{"compound": "gas-phase reaction ReCp(CO)2(py) → ReCp(CO)2 + pyridine", "system": "py: pyridine", "method": "PBE0-D3(BJ)", "Re-N distance to the leaving ligand in the reactant [Å]": 2.130, "total Wiberg-Mayer bond order to the leaving ligand": 0.49, "relaxed force constant of the bond that breaks [N/m]": 183, "Bader charge on the leaving ligand in the reactant [e]": 0.05, "electronic dissociation energy to unrelaxed fragments [kJ/mol]": 206}